DFT results

tetragonal AmFr3F8 [No. 139] by r²SCAN → N_v at 300 K 6e+20 cm⁻³, E(VB) − E(VB−1) in the spin channel of the valence-band maximum 0.49 eV, absolute energy difference between the majority- and minority-spin VBMs 0.72 eV
orthorhombic Bi4RhNiBa2 [No. 38] by r2SCAN+rVV10 → Bader partial charge averaged over Ba sites 1.26 e, Bader partial charge averaged over Ni sites -0.32 e, Bader partial charge averaged over Rh sites -0.72 e, Bader partial charge averaged over Bi sites -0.37 e